Calculated properties

formula, symmetry, system, theory, result
CuKrI(001) surface, P4/nmm, terminated at a different atomic plane, r2SCAN+D4, surface energy 0.06 J/m²
Al₉Sr₅, R3̄m, -, r²SCAN, magnetic moment 0.00 μB per atom
RuLiGe(010) surface, Cmcm, -, r²SCAN, surface energy 0.36 J/m²
RbNa2Ag3Sb2, R-3m, (0001) surface, r2SCAN+rVV10, electron affinity by the slab's functional 1.96 eV; ionisation energy by the slab's functional 2.71 eV